Computed values

Q: What does RPBE give for N₂ adsorbed on the Ir(111)(2×2)-O surface with O in fcc hollows at 1/4 ML (coverage 0.98 per nm², intact)?
A: The shortest N(adsorbate)-Ir(surface) bond length is 1.95 angstrom.